Computed values

Sr2Au2Al(100) (Fdd2), 10.8 Å film / MS1 / workfunction 2.9 eV